Computed values

| formula | system | method | remark | -1/-2 trap level above the valence band edge of 4H-SiC [eV] |
|---|---|---|---|---|
| V_Si close to the interface between nitrided SiO2 and the polar faces of 4H-SiC | 5.8 Å into the 4H-SiC from interface 1, the Si face, (0001), of 4H-SiC against nitrided SiO2, at a site bonded to 4 C | HISS | one site in one model; the same calculation in HSE06 missed its lab check | 2.72 |